Compound & Case & Theory & Remark & E$_{ads}$ of the molecule (negative = bound) [eV] \\
\hline
bare Cu(111) & tetrakis(tert-butoxo)hafnium adsorbed, 1.48 nm² cell & optB88-vdW//r2SCAN+rVV10 & not checked against measurements & -1.29 \\
bare TiN(100) & tricarbonyl(1,3-cyclohexadiene)ruthenium adsorbed on a full inhibitor layer of bis(dimethylamino)dimethylsilane (bound by SiMe2(NMe2)2 → SiC4H12N* + C2H6N*; 1.1 per nm²), less one molecule per cell,, 1.78 nm² cell & r2SCAN+rVV10 & not checked against measurements & -1.12 \\
amorphous SiO$_2$ surface with an OH density of 4.1 nm⁻² & tricarbonyl(trimethylenemethane)ruthenium adsorbed on a full inhibitor layer of CF3COOH (bound by CF3COOH + OH* → C2O2F3* + H2O; 3.4 per nm²), less one molecule per cell,, in-plane cell area 1.45 nm² & r2SCAN+rVV10 & not checked against measurements; one patch of a glass that a learned potential made; the slab has a lower form & -0.65 \\
bare W(110) & dichlorobis(cyclopentadienyl)hafnium adsorbed on a full inhibitor layer of bis(dimethylamino)dimethylsilane (bound by SiMe2(NMe2)2 → SiC4H12N* + C2H6N*; 1.3 per nm²), less one molecule per cell,, 1.48 nm² cell & rev-vdW-DF2//r2SCAN+rVV10 & not checked against measurements & -1.66 \\